Simulation summary

La3LuSc2O9 (#156) by r²SCAN => calculated lowest direct bandgap 3.199 eV